Calculated properties

PBEsol predicts that a (001)-cut slab of YNi (≈11-Å-thick layer) has a lattice parameter along the a axis of 4.058 Å, a length of lattice vector b of 7.064 Å, a mean nearest-neighbour (NN) spacing of 2.586 Å and a thickness between the outermost atoms of 9.511 Å.
PBE gives Ni4AgCuSn2 (space group R-3m, No. 166) a lattice parameter along the a axis of 4.302 Å and a c lattice constant of 21.20 Å.
PBEsol predicts that Zn3Ti2Ge3 (space group C2/m) has a lattice parameter along the a axis of 9.404 Å, a length of lattice vector b of 3.703 Å and a c lattice constant of 7.449 Å.
r2SCAN gives ordered In0.5Al0.5Sb (space group P-4m2, No. 115) a lattice parameter along the a axis of 4.498 Å and a c lattice constant of 6.369 Å.
PBEsol gives bismuth replacing titanium (Bi_Ti) in ordered Hf0.5Ti0.5O2 (space group P2/c, No. 13) (Bi doping level: 25%) a lattice parameter along the a axis of 5.550 Å, a length of lattice vector b of 5.552 Å, a c lattice constant of 5.923 Å, a ⟨d_NN⟩ (dopant site, 6-fold coordination) of 2.184 Å and a relative change in volume per atom of 5.755 %.
PBE+D3(BJ) gives ZnSnBr6 (space group R3) a lattice parameter along the a axis of 6.587 Å, a c lattice constant of 18.77 Å, a crystal density of 4.686 g/cm3, a mean nearest-neighbour (NN) spacing of 2.630 Å and an average layer-to-layer distance of 6.257 Å.
PBEsol predicts that Sr2PbTiO6 (space group I4/m, No. 87) has a lattice parameter along the a axis of 5.650 Å, a c lattice constant of 8.223 Å, a crystal density of 6.658 g/cm3, a mean nearest-neighbour (NN) spacing of 2.094 Å and a mean nearest-neighbour (NN) distance of strontium for a coordination number of 8 of 2.696 Å.
PBEsol gives oxygen replacing nitrogen (O_N) (next to 2 Hf, 2 Ti and 2 Zr) in Hf2ZrTiN4 (space group I4/mmm, No. 139) (1/16 substitution) a lattice parameter along the a axis of 4.459 Å, a c lattice constant of 8.885 Å, a ⟨d_NN⟩ (dopant site, 6-fold coordination) of 2.323 Å and a relative change in volume per atom of 0.208 %.